DFT results

| compound | space group | system | functional | interatomic distance of the most elongated W-C neighbor pair at 12.5% strain in tension [Å] | interatomic distance of the most elongated W-C neighbor pair at 15% strain in tension [Å] | interatomic distance of the most elongated W-C neighbor pair at 17.5% strain in tension [Å] | interatomic distance of the most elongated W-C neighbor pair at 20% strain in tension [Å] | interatomic distance of the most elongated W-C neighbor pair at 22.5% strain in tension [Å] | interatomic distance of the most elongated W-C neighbor pair at 25% strain in tension [Å] |
|---|---|---|---|---|---|---|---|---|---|
| tungsten monocarbide (WC) | P-6m2, #187 | isostructural with WC, tensile axis [2-1-10], superposed isotropic pressure held at 4 GPa, remaining stresses relaxed, stress and strain with respect to the hydrostatically compressed crystal | r²SCAN | 2.279 | 2.297 | 2.317 | 2.338 | 2.355 | 2.372 |